Simulation summary

According to rev-vdW-DF2, In₂BP₃ in I4̄m2 has a C33 of 145.5 GPa, a C44 of 41.46 GPa, a Poisson's ratio ν_H in the Hill approximation of 0.295, a calculated Vickers hardness (empirical relation) of 5.603 GPa, a polycrystalline longitudinal sound velocity of 5.359 km s⁻¹ and a transverse elastic wave velocity in the polycrystal of 2.892 km s⁻¹.